DFT results

r2SCAN+rVV10 predicts that Co2Ag3Al3 (space group P4/mmm) (at 7.5 GPa) has a DOS near EF (about ±0.2 eV) of 0.344 states/eV per atom, a degree of spin polarisation around EF of -14.04 % and a largest atomic spin magnetic moment of 1.107 μ_B.
MACE-MPA-0 (machine-learned potential) gives V2CO (space group P63/mmc) (+3.6% shear strain between [0001] and [1-100]) an E_strained − E_unstrained of 0.135 meV/atom and a shear stress of 0.166 GPa.
PBEsol gives Ir2InB (space group Cmcm) (+1% uniaxial strain along [010], other dimensions held) (remark: doubtful: the average over energy may be far from the value at the Fermi level itself, and can even change the other way) a DOS near EF (about ±0.2 eV) of 0.316 states/eV per atom.
HSE06 gives M-fergusonite lutetium niobate (+1% uniaxial strain along [010]) (remark: doubtful) an effective mass of electrons of 1.39 m_e.